The reaction O-H* + O-AlMe(OiPr)* → (O)2Al(OiPr)* + CH4 (later ligand exchange; following O-H* + AlMe2(OiPr) → O-AlMe(OiPr)* + CH4; the grafted Al is bonded to one O and one OH of the surface) on hydroxylated hexagonal La2O3(0001) surface with 10.0 OH/nm² (1.20 nm² surface cell) was studied in HSE06-D3(BJ)//r2SCAN+rVV10 (remark: not checked against measurements; may be largely strain), where its reaction energy (to the separated products) equals 0.06 eV, its reaction energy (to the adsorbed products, before desorption) equals -0.18 eV and its desorption energy of the gaseous product equals 0.23 eV.

The recoil ejection of F from the surface of reconstructed, initially unterminated m-HfO2(001) with 2 F substituting for each O (0.9 per nm²) (momentum imparted along the outward normal to the topmost atom, F, held to the surface by 2 F-Hf bonds, 1.06 nm² surface cell at 0 K) was studied in RPBE on r2SCAN geometries (remark: not checked against measurements), where its frozen-atom removal energy (to take neutral F far away with every atom frozen) equals 6.93 eV.